1. a shorted capacitor of wurtzite Al0.67Sc0.33N (0001) between Rh-ended RhAl(001) electrodes, 8 cation planes thick, ordered alloy with zigzag chains of the rarer cation, CsCl-type RhAl strained to fit the film, abrupt single-domain model, at the interface that the polarization points toward: r2SCAN+rVV10 (remark: not checked against measurements; the electrode is strained by up to 5.3%) areal density of contacts from the film's Sc to the electrode's Rh 14.5 per nm², shortest length of contacts from the film's Sc to the electrode's Rh 2.58 Å, mean length of contacts from the film's Sc to the electrode's Rh 3.03 Å, areal density of contacts from the film's Sc to the electrode's Al 1.2 per nm², shortest length of contacts from the film's Sc to the electrode's Al 3.45 Å, mean length of contacts from the film's Sc to the electrode's Al 3.45 Å